Calculated properties

At the DFT-HSE06 level, O_i near the SiO₂/Si(001) interface, biaxially compressed by 1.5% (0.1 Å into the Si from interface 1, bonded to 2 Si at charge 0, bonded to 2 Si at charge -2) (remark: one site in one model; a metastable level; its rebonding leaves an atom further out short of a bond; this method missed its lab check) shows a transition level above valence band of Si (-1/-2) of 0.93 eV, a transition level below conduction band of Si (-1/-2) of 0.02 eV, a transition level above valence band of amorphous SiO2 (-1/-2) of 4.48 eV and a transition level below conduction band of amorphous SiO2 (-1/-2) of 3.00 eV.